crystal; case; theory; remark; equilibrium defect charge state across the full band gap of In0.5Ga0.5As [e]
Ga dangling bond with three As back-bonds plus an added Cl atom near the interface between Al2O3 and In0.5Ga0.5As(110); 1.1 Å into the In0.5Ga0.5As from interface 1, its upper (110) face against Al2O3; hybrid DFT (HSE06); "one site in one model; shallow levels aren't counted; a lower structure may be missing; the passivant also bonds to other atoms"; 0.00